Within ωB97X-D3(BJ), the gas-phase reaction SiH₂Cl₂ + PH₃ → PH₂SiH₂Cl + HCl is found to have a ΔS‡(298 K, 1 bar) relative to separated reactants on the singlet surface of -135.6 J/(mol K) and a vibrational zero-point component of Δ‡H on the singlet PES referenced to the separated reactants of -0.2 kJ mol⁻¹.

Within ωB97X-D3(BJ), the gas-phase abstraction MoO2(acac)2 + CH3 → MoO2(CH3C(O)CHC(CH2)O)(acac) + CH4 (acac: acetylacetonate) is found to have a S(TS) − S(separated reactants) at 298 K and 1 bar on the doublet spin surface of -142.9 J/(mol K) and a ZPE contribution to ΔH‡ relative to the separated reactants on the doublet surface of -1.7 kJ mol⁻¹.